compound & system & theory & remark & net Rh growth per cycle (200 °C) [atoms/nm²] & net Rh growth per cycle (300 °C) [atoms/nm²] & net Rh growth per cycle (400 °C) [atoms/nm²] \\
\hline
thermally activated rhodium ALD on (211)-oriented Rh with (η5-C5H4Et)Rh(1,5-cod), O$_{3}$ and H$_{2}$ dosed in that order & doses: 10 Pa for 2 s then 100 Pa for 10 s then 100 Pa for 10 s, with 5 s purges, cod: 1,5-cyclooctadiene & a mean-field microkinetic model on rev-vdW-DF2 (worse than guessing on published processes) & this model missed its lab check; every site acts as a step edge in the model; the precursor already loosens a ligand as it lands; the model has no sink for the precursor's carbon, so any that stays limits growth; saturation is unsure, as dense layers rebuild the surface; self-limited growth & 1.4 & 1.4 & 1.3 \\